First-principles data

- RhPdZnGa (110) in P4mm, 8.6 Å film: LDA work function φ 5.1 eV